{"formula": "In2SnTe3S2", "sg": "P1", "xc": "PET-OMAD-S (machine-learned potential)", "volume [Å³/atom]": 35.8}
{"formula": "BaAlSnH", "sg": "P3m1", "xc": "r2SCAN+D3(BJ)", "calculated band gap [eV]": 0.90}